rock-salt ZrC in Fm-3m, +2% uniaxial strain along [111], other dimensions held / HSE06 / lowest q = 0 optical phonon frequency ν_opt (minus sign if imaginary) 380.9 cm-1
SrCaPt2Cd in Imm2 / HSE06 / lowest q = 0 optical phonon frequency ν_opt (minus sign if imaginary) 76.94 cm-1
BaSrPdAg in Amm2, -1% biaxial strain in the (001) plane / r2SCAN / lowest q = 0 optical phonon frequency ν_opt (minus sign if imaginary) 62.88 cm-1
Sr2Cu2SiGe in P-6m2 / SevenNet-0 (machine-learned potential) / lowest q = 0 optical phonon frequency ν_opt (minus sign if imaginary) 61.13 cm-1
Ca3BeN2O in P4/mmm / SevenNet-0 (machine-learned potential) / lowest q = 0 optical phonon frequency ν_opt (minus sign if imaginary) 116.4 cm-1
gamma-InSe in R3m, +1.12% shear strain between [1-100] and [11-20] / r²SCAN+D3(BJ) / lowest q = 0 optical phonon frequency ν_opt (minus sign if imaginary) 40.42 cm-1
Ti2Mo2S5Se3 in P3m1, +2.25% shear strain between [11-20] and [1-100] / r²SCAN+D3(BJ) / lowest q = 0 optical phonon frequency ν_opt (minus sign if imaginary) 16.46 cm-1
Ir7In in Fm-3m / vdW-DF-cx / lowest q = 0 optical phonon frequency ν_opt (minus sign if imaginary) 79.13 cm-1